DFT results

| formula | space group | case | method | remark | result |
|---|---|---|---|---|---|
| reaction Zn(C2H5)(hfac)* → Zn(hfac)* + C2H5* on Ir(111) | - | hfac: hexafluoroacetylacetonate | optB88-vdW//rev-vdW-DF2 | the same calculation in rev-vdW-DF2 missed its lab check | barrier height from the adsorbed reactant to the transition state 0.13 eV; transition-state energy relative to the gas-phase reactant -2.47 eV |
| TiSi2 | Fddd | O migration by the interstitial mechanism, with a the shortest axis and c the longest, in the slowest direction, along [010] | PBEsol + harmonic transition-state theory on rescaled r2SCAN geometries and vibrations | not checked against measurements; reaching this path from the most stable site may cost more | common logarithm of the diffusion constant in m² s⁻¹ at 100 °C -13.6; common logarithm of the diffusion constant in m² s⁻¹ at 400 °C -10.5; common logarithm of the diffusion constant in m² s⁻¹ at 800 °C -9.1; Arrhenius activation energy Ea of diffusion at 400 °C 0.51 eV; log₁₀[D₀/(m² s⁻¹)] at 400 °C -6.7 |
| β-Si3N4(0001) surface terminated with 6.0 NH2 and 6.0 NH per nm² | - | band of the Mo-C stretch of C bonded to Mo and O (the lower in wavenumber of 2 such; one mode per cell) at the reacting site after the step Mo(CO)6 → Mo(CO)5* + CO, cell covering 1.5 square nanometres | rev-vdW-DF2 | not checked against measurements; the product may have lower forms | surface-normal component of the infrared intensity per cell 2.1 km/mol |
| reaction InHCl2(g) + e⁻ → InCl2⁺(g) + H(g) + 2e⁻ | - | - | B2GP-PLYP-D3(BJ)//ωB97X-D3(BJ) | not checked against measurements | 0 K thermochemical limit for the reaction 10.87 eV |
| the gas-phase reaction InMe3(OH2) → InMe3 + H2O | - | - | PBE0-D3(BJ) | - | d(In-O) to the leaving ligand in the reactant 2.491 Å; total Wiberg-Mayer bond index to the leaving ligand 0.21; relaxed force constant (1/compliance constant) of the scissile bond 32 N/m; sum of Bader atomic charges over the leaving ligand in the reactant 0.04 e; vertical electronic dissociation energy (unrelaxed fragments) 43 kJ mol⁻¹ |
| amorphous Ta2O5 with 4.7 OH per nm² | - | reaction O-H* + HfCl4 → O-HfCl3* + HCl at a full inhibitor layer of butanethiol (bound by BuSH + OH* → C4H9S* + H2O; 3.1 per nm²), less one molecule per cell,, 1.27 nm² cell, gas at 10 Pa | transition-state theory on ωB97M-V//r2SCAN+rVV10 | not checked against measurements; an unconfirmed saddle; one patch of a glass that a learned potential made; the separated products may be too high; the slab has a lower form; with estimated vibrations | log10(r_net / s⁻¹) per site at 150 °C, competing reactions neglected 2.6; log10(r_net / s⁻¹) per site at 250 °C, competing reactions neglected 4.0; log10(r_net / s⁻¹) per site at 350 °C, competing reactions neglected 4.1 |
| the reaction chain-C6* → 2 CCC* on Ni-terminated δ-Ni2Si(100) (axes b < a < c) | - | chain-C6: a chain of bare carbon atoms | harmonic transition-state theory on r2SCAN+rVV10//rev-vdW-DF2 | the same calculation in rev-vdW-DF2 missed its lab check on barriers; the surface itself rearranges; a much lower path may exist | log10 of the forward rate constant in s⁻¹ at 200 °C -7.4; log10 of the forward rate constant in s⁻¹ at 300 °C -4.0; log10 of the forward rate constant in s⁻¹ at 400 °C -1.6; log10 kb (s⁻¹ per site, unit coverages) at 300 °C 6.7 |
| gaseous [GeH2]2 | - | - | PBE0-D3(BJ) | - | electric dipole moment 0.01 D; HOMO level -6.27 eV; calculated E_gap (HOMO-LUMO) 3.74 eV; zero-point vibrational energy 75.8 kJ mol⁻¹; S° at T = 298 K 293 J/(mol K); harmonic ν̃ of the most intense IR band 2136 cm^-1 |
| Si(nPr)(OMe)3 adsorbed on bare Cu2O(111) | - | associative (non-dissociative) adsorption at 0.81 nm⁻² | RPBE-D3//r2SCAN+rVV10 | not checked against measurements | E_ads (negative for stable adsorption) -1.87 eV |
| a-SiO2 with a surface OH coverage of 4.1 per nm² | - | reaction O-[C5H13O2Si]* + Mo(NtBu)2(NMe2)2 → O-Mo(NtBu)2(NMe2)* + [C5H13O2Si]NMe2 (Mo(NtBu)2(NMe2)2 = bis(tert-butylimido)bis(dimethylamido)molybdenum) at a full inhibitor layer of trimethoxy(propyl)silane (bound by Si(nPr)(OMe)3 + H* → SiC5H13O2* + CH4O; 2.8 per nm²), cell footprint 1.45 nm² | r2SCAN+rVV10 | not checked against measurements; from a constrained structure, not a true saddle; one patch of a glass that a learned potential made; the slab has a lower form | ETS − E(separated reactants) 3.91 eV; surface reaction barrier starting from the adsorbed state 4.73 eV |
| cubic ruthenium monoaluminide (RuAl) | Pm-3m | ruthenium atoms randomly occupying aluminum lattice sites, 6% of Al sites, equivalent to 2.8 per 100 total lattice sites | PBEsol | - | mass density 8.29 g/cm³; relative volume difference from the pristine crystal with the same number of sites (uncertain by 0.5 percentage points or more) 0.4 % |
| gas-phase reaction Ru(C2H5)Cp(CO) + cyclo[NHSiH2NHSiH2] → RuH(cyclo[NSiH2NHSiH2])(C2H5)Cp(CO) | - | second reactant: a molecular model of a silazane ring of two Si; surface modeled: silicon nitride | transition-state theory with Eckart tunneling on ωB97M-V//ωB97X-D3(BJ) | not checked against measurements; a structure keeps a stray imaginary mode | log10 of the fraction of collisions leading to reaction at 100 °C (high-pressure limit) -16.7; log10 of the fraction of collisions leading to reaction at 200 °C (high-pressure limit) -14.5; log10 of the fraction of collisions leading to reaction at 300 °C (high-pressure limit) -13.0; log10 of the fraction of collisions leading to reaction at 400 °C (high-pressure limit) -12.0 |
| bare monoclinic HfO2(-111) | - | surface O atom (bonded to 2 Hf, and to Ga of the adsorbate; level with the adsorbate-free surface's top heavy atom) beside intact adsorbed GaMe3, coverage 0.76 per nm² | PBEsol ΔSCF on r2SCAN+rVV10 geometries | its lab check passed, but had no case like this | O 1s core-level binding energy (CLBE, from the surface's pre-adsorption vacuum level, aligned to one measured peak) 535.08 eV; O 1s core-level shift with respect to the substrate line -0.57 eV |
| (2×2)-O/Ru(0001) (0.25 ML, hcp hollow) | - | Ga atom (in C4H10Ga; bonded to 2 C, and to 3 Ru of the surface) of reacted GaEt3 (split into C4H10Ga (on Ru) and C2H5 (on Ru)), coverage = 0.99/nm2 | r2SCAN ΔSCF on r2SCAN+rVV10 geometries | its lab check passed, but had no case like this; its calibration, in a metal, may not carry over; other products may be lower | Fermi-referenced Ga 2p3/2 XPS binding energy calibrated to a single measured peak 1115.92 eV |
| *SiClCH2CHCH2 → *CH2CHCH2 + *SiCl on the Si-terminated (111) facet of NiSi2 | - | - | RPBE//rev-vdW-DF2 | not checked against measurements | energy of reaction with all species adsorbed separately 0.37 eV |
| tetragonal tungsten silicide (WSi2) | I4/mmm | Ni atom occupying a W lattice site | r2SCAN + defect scattering theory | not checked against measurements; only the initial slope, as a whole at.% may add far less | Δρ0,avg/c in the dilute limit 75.1 μΩ cm per at.%; dilute-limit defect resistivity per at.% for current along a 98.5 μΩ cm per at.%; residual resistivity increase per at.% of defects along [001], dilute limit 28.3 μΩ cm per at.% |
| gas-phase reaction Hf(CH3O)3Cp + cyclo[OSiH2OSiH2OSiH2] → Hf(OSiH2OSiH2OSiH2OCH3)(CH3O)2Cp | - | second reactant: a molecular model of a siloxane ring of three Si; surface modeled: silica | r2SCAN-D4//ωB97X-D3(BJ) | not checked against measurements | ΔH‡ (298 K, singlet path, vs. separated reactants) -34.2 kJ mol⁻¹ |
| neutral Ar atom interacting with a neutral Co atom in vacuum | - | lowest-energy electronic solution found, vs. two non-interacting atoms | scalar-relativistic LDA | not checked against measurements | potential energy of interaction with the atoms 1.1 Å apart 39.10 eV; potential energy of interaction with the atoms 1.2 Å apart 24.89 eV; potential energy of interaction with the atoms 1.3 Å apart 15.61 eV; potential energy of interaction with the atoms 1.4 Å apart 9.391 eV; potential energy of interaction with the atoms 1.5 Å apart 5.414 eV; potential energy of interaction with the atoms 1.6 Å apart 2.983 eV |
| amorphous In-Ga oxide (In:Ga = 2:1) | - | O atom (bonded to 2 In and 1 Ga; 1.59 Å from the defect) at an O vacancy holding two H (charge +2; as one H on metal and a hydroxyl; the missing O was bonded to 4 In; nearest metals In at 2.1 Å, In at 2.2 Å, In at 2.3 Å, In at 2.6 Å and In at 3.6 Å) | r2SCAN | such values missed their lab check; a learned potential made the glass | oxygen-17 quadrupolar coupling C_Q -2.94 MHz; η (EFG) 0.31 |
| metathesis reaction SiF4 + Zn(C2H5)2 → SiF3CH2CH3 + Zn(C2H5)F in the gas phase | - | - | r2SCAN-D4//ωB97X-D3(BJ) | not checked against measurements | enthalpy of reaction at 298 K 10.5 kJ mol⁻¹ |
| bare Ta(110) | - | ordered monolayer of the carboxylic acid C13H26O2 (R-COOH → RCOO* + ½ H2, R = dodecyl), 4.35 molecules per nm², 1 per cell | r2SCAN+rVV10 on rev-vdW-DF2 geometries | not checked against measurements | φ (uncoated substrate) 5.01 eV |
| free-standing monolayer h-BN with a single B vacancy whose 3 rim atoms are replaced by O | - | laterally periodic 71-atom layer | HSE06+rVV10 on r2SCAN+rVV10 geometries | - | E_HOMO − E_vac -6.69 eV; lowest unoccupied molecular orbital (LUMO) energy with respect to vacuum -1.02 eV |
| wurtzite Ga0.75Sc0.25N with Al on 16.7% of the cation sites | - | stress-free, one quasi-random Ga28Sc12Al8N48 cell, lowest unconstrained path found for polarization reversal in 48 formula units | r2SCAN+rVV10 | - | transition-state cell volume normalised by the number of cation sites 24.08 Å³; c/a ratio at the saddle point 1.585; calculated bandgap energy (at the transition state) 2.79 eV |
| a-In–Ga–Zn–O with cation ratio In:Ga:Zn = 1:3:6 | - | Zn atom (bonded to 3 O; to 4 O without the defect; 3.45 Å from the defect) at interstitial H (charge -1; as a hydroxyl; nearest metals Zn at 2.4 Å, Zn at 2.4 Å, In at 2.6 Å, Zn at 2.7 Å and Zn at 2.7 Å) | LAK on r2SCAN geometries | such values missed their lab check; a learned potential made the glass; metals trap two of the electrons, and in HSE06 such forms are almost never as stable as charge +1 | zinc-67 quadrupolar coupling C_Q 14.5 MHz |